{"formula": "rearranged form of bare β-Ga2O3(010)", "case": "recoil ejection of Ga from the surface, kick 50° from the outward normal at a random open azimuth to the Ga atom, which has 4 Ga-O bonds to the surface and lies 0.29 Å below the highest atom, 1.37 nm² cell at 0 K, one trajectory after a recoil of 20.55 eV", "xc": "r2SCAN molecular dynamics", "elevation of Ga relative to its starting height at an elapsed time of 11.1 fs [Å]": 0.52, "elevation of Ga relative to its starting height at an elapsed time of 23.45 fs [Å]": 1.06, "elevation of Ga relative to its starting height at an elapsed time of 35.25 fs [Å]": 1.51, "elevation of Ga relative to its starting height at an elapsed time of 49.18 fs [Å]": 2.01, "elevation of Ga relative to its starting height at an elapsed time of 65.44 fs [Å]": 2.55, "elevation of Ga relative to its starting height at an elapsed time of 80.62 fs [Å]": 3.01}